Compound, Functional, d(Cr-C) to the leaving ligand in the reactant [Å], Overall Wiberg-Mayer bond order between the leaving ligand and the rest of the complex, Compliance-based force constant of the bond that breaks [N/m], Atoms-in-molecules (AIM) charge on the leaving ligand in the reactant [e], ΔE_elec for dissociation into unrelaxed fragments [kJ/mol]
gas-phase reaction Cr(CO)5(SMe2) → Cr(CO)4(SMe2) + CO, PBE0-D3(BJ), 1.888, 0.78, 236, -0.23, 188